Calculated properties

compound, system, method, shortest bond from adsorbate N to surface Rh [Å], longest N-H bond length within the adsorbate [Å], N-N bond length within the adsorbate [Å]
N2H4 on the hfac-covered Rh(111) surface (1.3 hfac nm⁻²), "1.57 nm² cell, hfac: hexafluoroacetylacetonate", rev-vdW-DF2, 2.11, 1.04, 1.47